compound, symmetry, method, remark, highest Γ-point phonon frequency [cm⁻¹]
BaCaTiO4, I4mm, rigid-ion Morse (force field), without LO-TO splitting, 689